Simulation summary

With r²SCAN+rVV10 with independent particles and HSE06's gap, we obtain for Be2PoTe (P3m1) (gap: HSE06, wavelength: 589, thickness: 500) an ε∞ (IPA) of 7.43.
With r²SCAN with independent particles and HSE06's gap, we obtain for Ca3TeO6 (P21/c) (gap: HSE06, wavelength: 589, thickness: 500) an ε∞ (IPA) of 3.30.